{"formula": "half-monolayer (2×1) phase of O in triply coordinated sites on Mo(110)", "case": "surface Mo atom (bonded to 2 O and 10 Mo, and to Cl of the adsorbate; 1.1 Å below the adsorbate-free surface's top heavy atom) beside intact adsorbed AlMe2Cl, coverage 0.89 × 10¹⁴ cm⁻²", "xc": "PBEsol ΔSCF on r2SCAN+rVV10 geometries", "remark": "its lab check passed, but had no case like this; at best metastable, as a reacted form is lower", "binding energy Eb of the molybdenum 3d5/2 level with respect to the Fermi energy after calibration to one experimental line [eV]": 228.29, "ΔBE(Mo 3d5/2) vs. the substrate peak [eV]": 0.39}